First-principles data

formula  space group  method  remark  mixing enthalpy with respect to Pmn21 WReSSe3 and Pmn21 WReTeSe3 [meV per atom]
monoclinic W2Re2TeSSe6  Pm  r2SCAN+rVV10  doubtful: the cell and its end members may not have kept one structure  3.091